First-principles data

## Ru substituting for Si at the coincidence interface of tetragonal MoSi2(110) with Si-terminated 3C-SiC(111), substituting for Si 0.7 Å from the interface plane, one solute atom per 0.71 nm², matched at 4:9 surface cells, rotated by 0.1°, SiC strained by -2% and -2.3%
DFT (r2SCAN) results
remark: not checked against measurements; an idealized interface, with no sites tried inside the SiC; may not be fully relaxed
segregation energy E_seg (zero: solute substituting in bulk MoSi2, negative: bound): -2.95 eV